DFT results

RPBE ΔSCF on r2SCAN+rVV10 geometries predicts that a surface Co atom (bonded to 9 Co, and to Ge of the adsorbate; level with the adsorbate-free surface's top heavy atom) beside the adsorbed product of the step GeH4 → GeH3* + H* on clean Co(0001) surface (surface coverage 1.19 nm⁻²) (remark: its lab check passed, but had no case like this; the product may have lower forms; about the mean of a spin-split line) has a Co 2p3/2 relative binding energy (substrate line set to zero) of -0.16 eV. HSE06 ΔSCF on r2SCAN+rVV10 geometries gives a Co atom (bonded to 5 C and Co; one of 2 alike) of intact adsorbed dicobalt hexacarbonyl tert-butylacetylene on HfO2(-111) (monoclinic, clean surface) (surface coverage 0.76 nm⁻²) (remark: not checked against measurements; at best metastable, as a reacted form is lower; less sure for a transition metal in a compound) a core-level Co 2p3/2 binding-energy shift (relative to Co bonded to 5 C and Co in gaseous CCTBA) of -0.99 eV.